Computed values

Task: estimate the PW91 result for Cd10SeSTe8 in Pm (remark: doubtful: it includes the strain energy of another functional's geometry).
Answer: mixing energy relative to Cd5STe4 and Cd5SeTe4 in the R3m structure -0.401 meV atom⁻¹